compound & symmetry & functional & remark & ΔE_mix vs. P21/c NiCl2 and P21/c NiBr2 [meV/atom] \\
\hline
triclinic ordered NiBr1.5Cl0.5 & P1 & DFT (r2SCAN) & doubtful: it includes the strain energy of another functional's geometry & 2.210 \\